{"compound": "IGZO", "space_group": "P2/m, No. 10", "system": "Al_{Ga}-F_{i} associate, an ordered alloy", "method": "hybrid DFT (HSE06)", "remark": "Al_Ga–F_i can rearrange into a lower defect", "net spin moment (charge +2) [μB]": 3, "net spin moment (charge 0) [μB]": 1, "net spin moment (charge -1) [μB]": 0}
{"compound": "intermetallic TiPtAl(10-10) surface", "space_group": "P63/mmc, No. 194", "system": "top layer PtAl, then 2 Ti", "method": "DFT (r2SCAN)", "moment within spheres of topmost atoms (Ti) [μB]": 0.46}
{"compound": "BaSi2O2N2", "space_group": "Pbcn, No. 60", "system": "Al_{Si} defect, in the growth that favours it most", "method": "r2SCAN with HSE06 band edges", "remark": "further charges may be stable", "formation energy with Fermi level in mid gap [eV]": 1.45}
{"compound": "Ca3Zn3Te2O12", "space_group": "Ia-3d, No. 230", "system": "Sb_{Te} defect", "method": "r2SCAN with HSE06 band edges", "remark": "further charges may be stable", "zero phonon line (electron capture at charge 0) [eV]": 3.04, "relaxation energy (electron capture at charge 0) [eV]": 1.02, "mean phonon energy (electron capture at charge 0) [meV]": 51, "lower bound on the Huang Rhys factor (electron capture at charge 0)": 19.8, "classical barrier to nonradiative capture (electron capture at charge 0) [eV]": 1.00, "emission peak if radiative (electron capture at charge 0) [eV]": 2.02}
{"compound": "zircon-type hafnium silicate", "system": "F_{O}-P_{Si} associate", "method": "PBE0", "remark": "some electrons of F_O–P_Si(-6) may be the host's own; F_O–P_Si(-6) may not be converged; the host may rearrange around F_O–P_Si(-6); the host may rearrange around F_O(-1); some electrons of P_Si(-5) may be the host's own; P_Si(-5) may not be converged", "binding energy (positive if they attract) (F_O(-1) + P_Si(-5) → F_O–P_Si(-6)) [eV]": 1.41}
{"compound": "Ba3(PO4)2", "space_group": "R-3m", "system": "(01-15) surface, ending in 3 O over O, from the bulk band edges", "method": "DFT (r2SCAN)", "electron affinity [eV]": 0.48}
{"compound": "C8H8DyNO9(110) surface", "space_group": "P-1, No. 2", "system": "top layer O, then 3 H", "method": "r2SCAN+rVV10", "remark": "4f levels left out", "calculated gap at face [eV]": 3.03}
{"compound": "magnesium zinc telluride (Mg3ZnTe4)", "space_group": "P-43m, No. 215", "system": "Zn_{Te} defect", "method": "hybrid DFT (HSE06)", "remark": "further charges may be stable", "transition level above valence band (+2/+1) [eV]": 1.43, "transition level below conduction band (+2/+1) [eV]": 1.39, "transition level above valence band (+1/0) [eV]": 1.53, "transition level below conduction band (+1/0) [eV]": 1.30, "transition level above valence band (0/-1) [eV]": 2.37, "transition level below conduction band (0/-1) [eV]": 0.45}
{"compound": "As2SeS2", "space_group": "P21/c, No. 14", "system": "V_{Se} defect, in the growth that favours it most", "method": "r2SCAN+rVV10 with HSE06 band edges", "remark": "further charges may be stable", "formation energy with Fermi level at valence band top (charge +2) [eV]": 0.10, "formation energy with Fermi level at valence band top (charge +1) [eV]": 0.84, "formation energy with Fermi level at valence band top (charge 0) [eV]": 1.51, "formation energy with Fermi level at valence band top (charge -1) [eV]": 2.84, "formation energy with Fermi level at valence band top (charge -2) [eV]": 5.08}
{"compound": "barium metaniobate", "space_group": "Pbam, No. 55", "system": "Cl_{O} defect, site 4h at 0.2 0.54 0.5", "method": "r2SCAN with HSE06 band edges", "remark": "further charges may be stable", "emission width at 300 K (hole capture at charge 0) [eV]": 0.62}
{"compound": "AgSnO(PO4)", "space_group": "C2/c", "system": "Al on Sn's site", "method": "r2SCAN with HSE06 band edges", "remark": "further charges may be stable", "emission width at 300 K (electron capture at charge 0) [eV]": 0.64}
{"compound": "smithsonite (zinc carbonate)", "system": "(10-14) surface, top layer O, then ZnCO", "method": "DFT (r2SCAN)", "calculated gap at face [eV]": 4.05}
{"compound": "rock salt hafnium nitride", "system": "V_{Hf}^{0} defect, Hf-rich", "method": "DFT (r2SCAN)", "defect formation energy [eV]": 1.25}
{"compound": "vanadium iridium silicide (VIrSi)", "space_group": "Pnma, No. 62", "system": "(100) surface, top layer V, then Ir", "method": "DFT (r2SCAN)", "tensile surface stress averaged over directions [N/m]": 0.1}
{"compound": "Ta2RuPtSn2", "space_group": "I-42d", "system": "N on Sn's site", "method": "r2SCAN with HSE06 band edges", "transition level above valence band (+1/0) [eV]": 0.24, "transition level below conduction band (+1/0) [eV]": 1.21, "transition level above valence band (0/-1) [eV]": 0.39, "transition level below conduction band (0/-1) [eV]": 1.06, "transition level above valence band (-1/-2) [eV]": 0.90, "transition level below conduction band (-1/-2) [eV]": 0.55}
{"compound": "orthorhombic platinum silicide", "space_group": "Pnma, No. 62", "system": "dilute Zr dopant", "method": "DFT (r2SCAN)", "remark": "it replaces Pt; with a chemical potential of -1.38 eV for the replaced atom", "heat of solution from its element [eV]": -0.50}
{"compound": "brookite (titanium dioxide)", "system": "N_{O} defect, site 8c at 0.18 0.51 0.35", "method": "r2SCAN with HSE06 band edges", "remark": "further charges may be stable", "zero phonon line (electron capture at charge 0) [eV]": 2.26, "relaxation energy (electron capture at charge 0) [eV]": 1.01, "mean phonon energy (electron capture at charge 0) [meV]": 66, "lower bound on the Huang Rhys factor (electron capture at charge 0)": 15.4, "classical barrier to nonradiative capture (electron capture at charge 0) [eV]": 0.39, "emission peak if radiative (electron capture at charge 0) [eV]": 1.25}
{"compound": "SrGa2(P2O7)2", "space_group": "P-1", "system": "(001) surface, ending in half a plane of Ga over O, from the bulk band edges", "method": "hybrid DFT (HSE06)", "ionization potential [eV]": 9.03}
{"compound": "Sc3Ru3Ge2B(10-10) surface", "space_group": "P-62m, No. 189", "system": "top layer Sc, then Ge", "method": "DFT (r2SCAN)", "tensile surface stress averaged over directions [N/m]": 3.3}
{"compound": "GeSiS3", "space_group": "P21/c, No. 14", "system": "S_{i} defect, in the growth that favours it most", "method": "r2SCAN+rVV10 with HSE06 band edges", "remark": "further charges may be stable", "formation energy with Fermi level in mid gap [eV]": 1.20}
{"compound": "Cu3AsS4", "space_group": "I-42m, No. 121", "system": "F_{S} defect, in the growth that favours it most", "method": "r2SCAN with HSE06 band edges", "remark": "further charges may be stable", "formation energy with Fermi level at valence band top (charge -1) [eV]": 1.35}
{"compound": "ScAsS3", "space_group": "Pnma, No. 62", "method": "r2SCAN+rVV10", "calculated least direct gap [eV]": 1.08}
{"compound": "schafarzikite-type MgSb2O4", "system": "V_{O} defect, site 8h at 0.13 0.4 0", "method": "r2SCAN with HSE06 band edges", "remark": "further charges may be stable", "unpaired electrons (charge +2)": 0.00, "unpaired electrons (charge +1)": 1, "unpaired electrons (charge 0)": 0.00}
{"compound": "magnesium mercury telluride (Mg3HgTe4)", "space_group": "P-43m, No. 215", "system": "(210) surface, top layer Hg (out of MgHg), then a half-occupied layer of Te, a half-occupied layer of Mg and 2 Te, from the bulk band edges", "method": "hybrid DFT (HSE06)", "electron affinity [eV]": 3.89}